Computed values

[DFT-HSE06] LiCrSnO₄ (Imma, orthorhombic): cell volume per atom = 11.2 Å3/atom